{"formula": "the reaction RuO2* → RuO* + O* on Ru(0001) precovered with 5.9 I per nm²", "case": "1.02 nm² cell", "xc": "r2SCAN+rVV10//rev-vdW-DF2", "remark": "the same calculation in rev-vdW-DF2 missed its lab check on clean surfaces' barriers; the barrier may be too high, as the path starts above the reactants' lowest state", "E_a from the adsorbed reactant [eV]": 0.27, "E_TS − E(separately adsorbed products) [eV]": 0.96, "coverage-induced shift of the transition-state energy from its clean-surface value, both relative to the gas phase [eV]": 1.23}
{"formula": "elementary step Mo(OH)N* → MoN* + OH* on the Mo/N termination of β-Mo2N(001)", "xc": "rev-vdW-DF2", "remark": "this method missed its lab check", "E_a from the adsorbed reactant [eV]": 1.30}
{"formula": "H-transfer step from adsorbed CH2OH to the Mo(110) surface, CH2OH* → HCHO* + H*", "xc": "optB88-vdW//rev-vdW-DF2", "remark": "the same calculation in rev-vdW-DF2 missed its lab check", "E_a from the adsorbed reactant [eV]": 0.70}
{"formula": "reaction Ti(N(CH3)2)(NH3)* → Ti(N(CH3)2)* + NH3* on N/Ti-terminated TiN(100)", "xc": "rev-vdW-DF2", "remark": "this method missed its lab check", "E_a from the adsorbed reactant [eV]": 0.94}
{"formula": "CO* dissociation to C* and O* on the Rh(211) surface in the presence of preadsorbed oxygen (7.5 atoms/nm²)", "case": "1.07 nm² cell", "xc": "r2SCAN+rVV10//rev-vdW-DF2", "remark": "the same calculation in rev-vdW-DF2 missed its lab check on clean surfaces' barriers; the layer rearranges into a higher form than its reference, and a lower one may exist; the barrier may be too low, as DFT didn't follow the whole path; the slab's lower magnetic state isn't used", "E_a from the adsorbed reactant [eV]": 2.80, "E_TS − E(separately adsorbed products) [eV]": 1.42, "apparent activation energy relative to the gas-phase reactant [eV]": 0.93, "coverage-induced shift of the transition-state energy from its clean-surface value, both relative to the gas phase [eV]": 1.63}
{"formula": "H-transfer step from adsorbed CH2CH(CH)O to the Ir(211) surface, CH2CH(CH)O* → CHCH(CH)O* + H*", "xc": "r2SCAN+rVV10//rev-vdW-DF2", "remark": "the same calculation in rev-vdW-DF2 missed its lab check", "E_a from the adsorbed reactant [eV]": 0.48}
{"formula": "SiF2CH3* → CH3* + SiF2* on Si-terminated tetragonal WSi2(112)", "xc": "rev-vdW-DF2", "remark": "this method missed its lab check; only an estimate, as no saddle converged", "E_a from the adsorbed reactant [eV]": 0.90}
{"formula": "the reaction SiCl2N(CH3)2* → SiClN(CH3)2* + Cl* on Si-terminated hexagonal MoSi2(10-11)", "xc": "optB88-vdW//rev-vdW-DF2", "remark": "the same calculation in rev-vdW-DF2 missed its lab check", "E_a from the adsorbed reactant [eV]": 0.35}